Simulation summary

BaSrPtZn (space group R3m) by SevenNet-0 (machine-learned potential) → lowest optical phonon at the zone centre (negative if imaginary) 43.91 cm⁻¹